First-principles data

[DFT-PBEsol] Ca₄HfZr₃S₁₂ in No. 6: electron effective mass = 0.51 m_0
[GLLB-SC] (010) Al₂GaP₂As surface in No. 44, 5.9 Å film: calculated lowest direct band-gap energy E_dir = 1.567 eV